Compound; Space group; Case; Functional; Result
TaCo6Al; P-6m2; -; r²SCAN+rVV10; "DOS within ~0.4 eV of EF 0.963 states/eV per atom; spin polarization near EF -66.97 %; maximum spin magnetic moment on a single atom 1.364 Bohr magnetons"
TiAu; P4/mmm; -; BEEF-vdW; DOS within ~0.4 eV of EF 1.283 states/eV per atom
Sn2Si5C4Ge3; P1; -; PBEsol; DOS within ~0.4 eV of EF 0.173 states/eV per atom
Co₂MoTi₃Si₃; Amm2; substitutional Nb on the Ti site (site 2 of 2), 1 in 12; PBEsol; DOS within ~0.4 eV of EF 0.569 states/eV per atom